DFT results

Formula	Case	Functional	Remark	Result
a-InZnO (In:Zn = 1:2)	hydroxyl's H at interstitial H (charge +1)	LAK on r2SCAN geometries	such values missed their lab check, which had only other elements; a learned potential made the glass; some sites aren't minima in HSE06; some sites include a lasting rearrangement of the glass	size of the quadrupole coupling C_Q of ²H (mean over 27 sites) 0.225 MHz; size of the quadrupole coupling C_Q of ²H (lowest of 27 sites) 0.085 MHz; size of the quadrupole coupling C_Q of ²H (highest of 27 sites) 0.302 MHz; scatter (1σ) of the size of the quadrupole coupling C_Q of ²H (over 27 sites) 0.066 MHz; size of the quadrupole coupling C_Q of ²H (mean over the 3 sites where its O is bonded to 2 In) 0.222 MHz; size of the quadrupole coupling C_Q of ²H (mean over the 6 sites where its O is bonded to 2 In and 1 Zn) 0.218 MHz
amorphous In2O3	H on metal at interstitial H (charge -1)	r²SCAN	such values missed their lab check, which had only other elements; a learned potential made the glass; some sites aren't minima in HSE06; some sites include a lasting rearrangement of the glass; most sites probably have a lower form	size of the quadrupole coupling C_Q of ²H (mean over the 3 sites where it's bonded to 3 In) 0.030 MHz
amorphous In-Ga-Zn oxide (In:Ga:Zn = 1:4:1)	H on metal at an O vacancy holding one H (charge +1)	LAK on r2SCAN geometries	such values missed their lab check, which had only other elements; a learned potential made the glass; some sites include a lasting rearrangement of the glass	size of the quadrupole coupling C_Q of ²H (mean over 24 sites) 0.075 MHz; size of the quadrupole coupling C_Q of ²H (lowest of 24 sites) 0.039 MHz; size of the quadrupole coupling C_Q of ²H (highest of 24 sites) 0.114 MHz; scatter (1σ) of the size of the quadrupole coupling C_Q of ²H (over 24 sites) 0.014 MHz; size of the quadrupole coupling C_Q of ²H (mean over the 6 sites where it's bonded to 1 Ga) 0.076 MHz; size of the quadrupole coupling C_Q of ²H (mean over the 10 sites where it's bonded to 2 Ga) 0.079 MHz